Mg-Ag-In compound Mg6Ag10In (P-31m, #162)
functional: r2SCAN
plasma frequency: 6.71 eV
RMS Fermi velocity: 10.2 ×10⁵ m/s
ρλ: 11.8 ×10⁻¹⁶ Ω m²
lowest free-carrier plasma energy: 6.65 eV
max. plasma freq.: 6.81 eV
product of bulk resistivity and mean free path (ρ0λ) along the optimal axis: 11.5 ×10⁻¹⁶ Ω m²

titanium tin selenide Ti5Sn3Se (P63/mcm, #193)
functional: r2SCAN
plasma frequency: 2.16 eV
RMS Fermi velocity: 2.38 ×10⁵ m/s
ρλ: 27.2 ×10⁻¹⁶ Ω m²
lowest free-carrier plasma energy: 1.91 eV
max. plasma freq.: 2.60 eV
product of bulk resistivity and mean free path (ρ0λ) along the optimal axis: 19.4 ×10⁻¹⁶ Ω m²

calcium magnesium germanide CaMg2Ge2 (P4/nmm, #129)
functional: r2SCAN
plasma frequency: 4.78 eV
RMS Fermi velocity: 9.25 ×10⁵ m/s
ρλ: 25.2 ×10⁻¹⁶ Ω m²
lowest free-carrier plasma energy: 0.83 eV
max. plasma freq.: 5.82 eV
product of bulk resistivity and mean free path (ρ0λ) along the optimal axis: 17.3 ×10⁻¹⁶ Ω m²

Y2MnFeGe2C (Cm, #8)
functional: r2SCAN
plasma frequency: 1.86 eV
RMS Fermi velocity: 2.35 ×10⁵ m/s
ρλ: 35.5 ×10⁻¹⁶ Ω m²
lowest free-carrier plasma energy: 1.74 eV
max. plasma freq.: 2.06 eV
product of bulk resistivity and mean free path (ρ0λ) along the optimal axis: 28.5 ×10⁻¹⁶ Ω m²

Sc-Hf-Pd compound Sc3HfPd4 (R-3m, #166)
functional: r2SCAN
plasma frequency: 5.01 eV
RMS Fermi velocity: 5.35 ×10⁵ m/s
ρλ: 11.2 ×10⁻¹⁶ Ω m²
lowest free-carrier plasma energy: 4.70 eV
max. plasma freq.: 5.16 eV
product of bulk resistivity and mean free path (ρ0λ) along the optimal axis: 10.7 ×10⁻¹⁶ Ω m²

Y-In-Sn compound Y10In3Sn3 (P-62m, #189)
functional: r2SCAN
plasma frequency: 0.90 eV
RMS Fermi velocity: 1.51 ×10⁵ m/s
ρλ: 102 ×10⁻¹⁶ Ω m²
lowest free-carrier plasma energy: 0.84 eV
max. plasma freq.: 0.93 eV
product of bulk resistivity and mean free path (ρ0λ) along the optimal axis: 93.3 ×10⁻¹⁶ Ω m²

Mn-Co compound Mn3Co (P4/mmm, #123)
functional: r2SCAN
plasma frequency: 3.67 eV
RMS Fermi velocity: 3.17 ×10⁵ m/s
ρλ: 12.4 ×10⁻¹⁶ Ω m²
lowest free-carrier plasma energy: 3.55 eV
max. plasma freq.: 3.73 eV
product of bulk resistivity and mean free path (ρ0λ) along the optimal axis: 12.3 ×10⁻¹⁶ Ω m²

Nd-Au-In compound NdAuIn (P-62m, #189)
functional: r2SCAN
plasma frequency: 3.14 eV
RMS Fermi velocity: 4.54 ×10⁵ m/s
ρλ: 23.6 ×10⁻¹⁶ Ω m²
lowest free-carrier plasma energy: 2.09 eV
max. plasma freq.: 4.56 eV
product of bulk resistivity and mean free path (ρ0λ) along the optimal axis: 11.4 ×10⁻¹⁶ Ω m²